First-principles data

1. hexagonal Cu₁₁Al(101̄0) in P6̄2m, 11.4 Å thick film: HSEsol theoretical energy gap 0.00 eV
2. cubic SrPtGe(0 0 1) in P2₁3, 13.2 Å thick film: HISS theoretical energy gap 0.00 eV
3. hexagonal Pt₃Sn in P6₃/mmc: HSE12s theoretical energy gap 0.00 eV
4. Na2Li2V4Se5S3 in Cm: HSE12 theoretical energy gap 0.56 eV
5. monoclinic Zr₅NbC₅(1 0 0) in C2/m, 9.8 Å thick film: hybrid DFT (HSE06) theoretical energy gap 0.00 eV
6. tetragonal MgAg₂Cu in I4/mmm: hybrid DFT (HSE06) theoretical energy gap 0.00 eV
7. cubic HfS₂ (hafnium disulfide) in Fd3̄m, (0 0 1) surface plane, 5.1 Å thick film: hybrid DFT (HSE06) theoretical energy gap 2.42 eV [measured: bulk HfS2 (P-3m1): band gap 1.9 eV]
8. monoclinic ordered Hf₀.₅Ti₀.₅S₀.₅Se₁.₅ in Pm, isolated sheet, 3L: HISS+SOC theoretical energy gap 0.73 eV
9. rhombohedral ordered In₀.₄Ga₀.₆P₀.₂Sb₀.₈ in R3m: hybrid DFT (HSE06) theoretical energy gap 0.00 eV
10. Zr6IrSe2 in P-62m: SOGGA theoretical energy gap 0.00 eV
11. CsGaH4 in Pnma, (100) surface, 14.8 Å film: HISS+SOC (remark: doubtful: the cells may differ in a second way, such as a distortion that only some of them made, so their differences needn't come from the stated change) theoretical energy gap 6.26 eV
12. hexagonal La₃RhPt₂In₃ in P6̄2m: r2SCAN+SOC theoretical energy gap 0.00 eV
13. cubic TaPtAl in F4̄3m: HSE03 theoretical energy gap 1.05 eV
14. orthorhombic Sr₂Au(0 0 1) in Pnnm, 6.7 Å thick film: BLYP theoretical energy gap 0.00 eV
15. orthorhombic Rb₂SbF₅ (rubidium pentafluoroantimonate) in Cmcm: DFT (r2SCAN) theoretical energy gap 5.33 eV
16. trigonal Li₂TeF₆(101̄1) in P3̄1m, 9.6 Å thick film: hybrid DFT (HSE06) theoretical energy gap 5.42 eV